Calculated properties

At the DFT-HSE06 level, Rh on Al's site in GaAl3P4 in P-43m (an ordered alloy) shows a photoluminescence linewidth at 300 K for recombination of a valence-band hole with the defect in charge state -1 of 0.26 eV. At the DFT-HSE06 level, Ti on the Al site in ordered AlSb₀.₁₂₅As₀.₈₇₅ in F-43m (an ordered alloy, on the 16e site with 4 As neighbours at a mean 2.48 Å) (remark: this method missed its lab check on levels) shows a 300 K emission peak width (FWHM) for capture of a CBM electron by the +1 charge state of 0.24 eV. At the DFT-HSE06 level, Ru in an interstitial position in Si₂CN₄ in Aea2 (remark: a lower state may be missing; this method missed its lab check on levels) shows a 300 K emission peak width (FWHM) for capture of a CBM electron by the +1 charge state of 0.83 eV. At the DD-RSH-CAM level, Fe on the Al site in ordered AlSb₀.₅As₀.₅ in P-4m2 (an ordered alloy) (remark: may be too deep; this method missed its lab check on levels) shows a 300 K emission peak width (FWHM) for capture of a CBM electron by the 0 charge state of 0.22 eV. At the DD-RSH-CAM level, Mn in an interstitial position in ordered ZnSe₀.₂₅S₀.₇₅ in P-43m (an ordered alloy) (remark: a lower state may be missing; this method missed its lab check on levels) shows a photoluminescence linewidth at 300 K for recombination of a valence-band hole with the defect in charge state +1 of 0.60 eV. According to DFT-HSE06, Sr on B's site in Al7BN8 in Cm (an ordered alloy) (remark: a charge may not be stable; not checked against measurements) has a 300 K emission peak width (FWHM) for capture of a CBM electron by the 0 charge state of 0.62 eV. At the DD-RSH-CAM level, Sr on the Al site in ordered Ga₀.₈₇₅Al₀.₁₂₅As in F-43m (an ordered alloy) (remark: may be too deep; this method missed its lab check on levels) shows a 300 K emission peak width (FWHM) for capture of a CBM electron by the 0 charge state of 0.27 eV. At the DFT-HSE06 level, interstitial Cr in wurtzite BeO in P63mc (remark: a lower state may be missing; this method missed its lab check on levels) shows a photoluminescence linewidth at 300 K for recombination of a valence-band hole with the defect in charge state +1 of 0.94 eV.